Simulation summary

Li6HgBi (R-3m) (wavelength: 555, thickness: 10) was studied in PBEsol, for the best-conducting or the mean polarisation (remark: above a zero of ε1 at 1.72 eV that is too damped to count), where its lowest plasmon energy (best-conducting or mean polarization) equals 10.23 eV.